Simulation summary

reaction TiI4* + Al* → TiI3* + AlI* on Al-terminated γ-TiAl(110) / rev-vdW-DF2 (remark: DFT didn't follow the whole path) / r(Ti···I) of the scissile bond in the transition structure: 2.68 Å / I–Al distance in the transition state, forming bond: 4.38 Å / imaginary frequency of the transition state (magnitude, rigid slab): 20 cm-1 / net adsorbate charge at the transition state from Bader analysis: -1.06 e / ZPVE correction to the forward barrier height: -0.01 eV
TiI2* dissociation to TiI* + I* over Si-terminated TiSi(210) (lattice constants b < c < a) / rev-vdW-DF2 / r(Ti···I) of the scissile bond in the transition structure: 4.50 Å / imaginary frequency of the transition state (magnitude, rigid slab): 8 cm-1 / net adsorbate charge at the transition state from Bader analysis: -0.10 e / ZPVE correction to the forward barrier height: -0.02 eV
Ti(NH)I4(a) → Ti(NH)I3(a) + I(a) on TiN(100)-N/Ti / rev-vdW-DF2 (remark: the barrier may be too low, as DFT didn't follow the whole path) / r(Ti···I) of the scissile bond in the transition structure: 4.44 Å / imaginary frequency of the transition state (magnitude, rigid slab): 9 cm-1 / net adsorbate charge at the transition state from Bader analysis: -1.21 e / ZPVE correction to the forward barrier height: 0.00 eV
elementary step AlH(CH3)2* + TiI4* → AlH(CH3)2I* + TiI3* on Al-terminated Al3Ti(110) / rev-vdW-DF2 / r(Ti···I) of the scissile bond in the transition structure: 3.84 Å / Al–I distance in the transition state, forming bond: 3.15 Å / imaginary frequency of the transition state (magnitude, rigid slab): 21 cm-1 / net adsorbate charge at the transition state from Bader analysis: -1.79 e / ZPVE correction to the forward barrier height: -0.02 eV